Computed values

RuFe3Cd4 in P4/mmm by GGA-PBEsol => density of states within about 0.2 eV of the Fermi level 0.833 states/eV per atom, spin polarisation near the Fermi level -61.16 %, largest spin moment on one atom 2.648 μB